Computed values

* GaAl3O6 in R3: GGA-PBE hole effective mass (harmonic mean over directions) 1.797 mₑ
* ordered Ge$_{0.2}$Si$_{0.8}$ in R3m, uniaxial strain ε = -1.5% along [11$\bar{2}$0]: GGA-PBEsol (remark: doubtful: the gap is so narrow that the bands may be inverted) hole effective mass (harmonic mean over directions) 0.189 mₑ
* barium cadmium vanadium oxide (Ba$_3$CdV$_2$O$_9$) in P$\bar{3}$m1, constrained to the Ba$_3$CdTa$_2$O$_9$ lattice: GGA-PBE (remark: doubtful) hole effective mass (harmonic mean over directions) 1.460 mₑ
* h-boron nitride in P6$_3$/mmc, (0001)-plane biaxial strain: -1.5%: rev-vdW-DF2 (remark: doubtful) hole effective mass (harmonic mean over directions) 0.953 mₑ
* ordered Mg$_{0.5}$Zn$_{0.5}$O in Pm, (010)-plane biaxial strain: +1%: GGA-PBEsol hole effective mass (harmonic mean over directions) 0.864 mₑ, strain energy per atom 1.187 meV atom⁻¹, mean biaxial stress (tension positive) 1.785 GPa
* BaCaAsI in Pmm2: GGA-PBE (remark: doubtful) hole effective mass (harmonic mean over directions) 1.086 mₑ
* ordered In$_{0.8}$Ga$_{0.2}$P in R3m: LDA (remark: doubtful: the gap is so narrow that the bands may be inverted) hole effective mass (harmonic mean over directions) 0.083 mₑ
* cadmium beryllium sulfide (Cd$_5$Be$_2$S$_7$) in R3m: GGA-PBEsol hole effective mass (harmonic mean over directions) 0.432 mₑ
* rutile titanium(IV) oxide, pressurized to 3 GPa: GFN1-xTB (tight binding) hole effective mass (harmonic mean over directions) 0.840 mₑ; vs experiment: TiO2 (anatase, I41/amd) at ambient pressure: hole mass = 0.8 m_e (298 K)
* yttrium scandium aluminum oxide (YScAl$_2$O$_6$) in P$\bar{3}$m1: mBJ hole effective mass (harmonic mean over directions) 1.391 mₑ
* m-hafnium(IV) oxide, +4.5% biaxial strain parallel to (001), zero out-of-plane strain: vdW-DF-cx hole effective mass (harmonic mean over directions) 2.250 mₑ
* Ruddlesden-Popper distrontium stannate in I4/mmm, (100)-plane biaxial strain: -1%: PBE+D3 hole effective mass (harmonic mean over directions) 1.335 mₑ
* oxovanadium(V) phosphate in C2/c: WC (remark: doubtful) hole effective mass (harmonic mean over directions) 2.335 mₑ
* magnesium cadmium zinc telluride (MgCd$_2$ZnTe$_4$) in Pm, pressurized to 3 GPa: GLLB-SC hole effective mass (harmonic mean over directions) 0.290 mₑ
* AlSi$_2$NbO$_8$ in I$\bar{4}$m2: GGA-PBEsol hole effective mass (harmonic mean over directions) 1.891 mₑ
* SnGe$_2$N$_4$ in Pm: GGA-PBE (remark: doubtful) hole effective mass (harmonic mean over directions) 2.037 mₑ